DFT results

Calculations on a nanosheet of MoSeTe [Pnma] (3 ML) with r2SCAN+rVV10 yield a work function of 4.73 eV. Calculations on a (110)-oriented film of CoFe (thickness: approx. 10 Å) with r²SCAN yield a work function of 4.98 eV.